compound  symmetry  theory  enthalpy of formation [eV per atom]
Ni4Pr3Ge4  Immm, #71  DFT (r2SCAN)  -0.73
SnScO  P4/nmm, #129  DFT (r2SCAN)  -2.14